When Li on Sn's site in Ba3SnO4 [Pmn21] is calculated with the study of a defect (r2SCAN, against HSE06's band edges, with one trapped carrier's self-interaction removed), the defect formation energy for a midgap Fermi level, minimized over the allowed atomic chemical potentials is 0.36 eV.
We ran the study of a defect (r2SCAN, against HSE06's band edges) on O at an interstitial site in ordered Sn₀.₂₅Ge₀.₅Si₀.₂₅ [I-42d] and found that its defect formation energy for a midgap Fermi level, minimized over the allowed atomic chemical potentials is 2.15 eV and its formation energy of the interstitial with the Fermi level at midgap, referenced to the pure element is -2.38 eV.
When Ni at an interstitial site in wurtzite-stannite Cu₂HgGeS₄ [Pmn2₁] is calculated with the study of a defect (r2SCAN, against HSE06's band edges), the defect formation energy for a midgap Fermi level, minimized over the allowed atomic chemical potentials is 1.66 eV and the formation energy of the interstitial with the Fermi level at midgap, referenced to the pure element is 1.13 eV.
When Na at an interstitial site in AgZn₃InS₅ [P1] is calculated with the study of a defect (r2SCAN, against HSE06's band edges), the defect formation energy for a midgap Fermi level, minimized over the allowed atomic chemical potentials is 1.18 eV and the formation energy of the interstitial with the Fermi level at midgap, referenced to the pure element is -0.94 eV.